Calculated properties

According to DFT (r2SCAN), BaCu4P2 in R-3m has a ΔEf of -0.45 eV per atom.
At the DFT (LDA) level, AlNbO4 in P21212 (remark: doubtful: it includes the strain energy of another functional's geometry) shows a ΔEf of -3.15 eV per atom.